First-principles data

Compound, Symmetry, System, Method, Remark, Result, experiment
ZrGa2, Cmmm, "Zn substituting for Ga (site 2 of 3), 12.5% Zn", LDA, -, density of states within about 0.4 eV of the Fermi level 0.415 states/eV per atom, -
HfTiO4, P-421m, -, HSE, -, calculated widest gap near the Fermi level 3.826 eV; calculated gap between filled and empty levels 3.826 eV, "HfTiO4 (orthorhombic, Pbcn): optical gap = 3.42 eV (film, annealed, indirect allowed transition, XPS Hf:Ti 0.38:0.62, optical absorption)"
ordered Na0.5Li0.5Pt2, F-43m, "neutral antisite Pt on the Li sublattice (Pt_Li), 24-atom cell, from the pure elements", SCAN, doubtful: it includes the strain energy of another functional's geometry, formation energy 3.35 eV, -
ordered Sc0.75Al0.25N, Pm-3m, "neutral O interstitial (O_i), 32-atom cell", GGA-PBE, "doubtful: the moment doesn't fit the electron count, so bands are partly filled on this k-mesh", net spin moment of the cell 1.851 μB; largest spin moment on one atom 0.328 μB, -
WGeSi, Cmmm, -, MACE-MPA-0 (machine-learned potential), -, bulk modulus 229 GPa, -
Pb3Si2C, I-4m2, "neutral antisite Pb on the Si sublattice (Pb_Si), 30-atom cell", r²SCAN, -, mean outward shift of the defect site's first shell of neighbours 0.212 Å; largest shift of a host atom 0.292 Å, -
B20 CoSi, P213, "(001) surface, 13.3 Å film", GGA-PBE, -, mean distance to the nearest neighbour 2.319 Å; distance between the film's outermost nuclei 11.83 Å; shortest distance between two atoms 2.293 Å, -
NbWMo2Se8, P-6m2, "substitutional As impurity at the Se site (As_Se) (site 4 of 4), 1 in 24", r2SCAN+D3(BJ), -, substitution energy 1.57 eV, -